DFT results

C₇H₅NO₅ in P1̄, #2, (100)-plane biaxial strain: +1.6% by rVV10 -> calculated direct band gap 2.321 eV
Rb₂CuAgHfTe₄ in C222, #21 by SCAN0 -> calculated direct band gap 3.273 eV
Bi2Sb4SeTe8 in P3m1, +4.5% shear strain between [1-100] and [11-20] by r²SCAN+D4 -> calculated direct band gap 0.243 eV
hexagonal diamond Si in P6₃/mmc, #194, strained +1.5% in shear between [0001] and [11̄00] by HISS -> calculated direct band gap 2.053 eV, mh* (harmonic average over directions) 0.263 m_e; vs expt.: unstrained Si (Fd-3m): smallest direct gap = 3.5 eV (single crystal, approximate), hole mass = 0.5 m_e (single effective mass)
Cl in I4̄3m, #217 by LDA -> calculated direct band gap 1.926 eV
C₅H₅NTe₃ in P1̄, #2 by LDA -> calculated direct band gap 0.317 eV
Cu₂HfTe₃ in C2/m, #12 by r2SCAN -> calculated direct band gap 0.439 eV
C₆H₄F₈N₂O₆ in P1̄, #2, at a pressure of 0.5 GPa by HISS -> calculated direct band gap 7.348 eV